r2SCAN+rVV10 predicts that hexagonal Cu2Ga2HfZr in P-6m2, no. 187 (P-6m2 site ordering, fraction of unlike pairs = 25%) (remark: doubtful: the cells may differ in a second way, such as a distortion that only some of them made, so their differences needn't come from the stated change) has an energy relative to the P-6m2 ordering with 50% unlike pairs of -12.39 meV/atom.